DFT results

formula & space group & functional & remark & formation energy per atom [eV/atom] \\
\hline
ZrSnS4 & P2/m & r²SCAN+rVV10 & doubtful: it includes the strain energy of another functional's geometry & -1.16 \\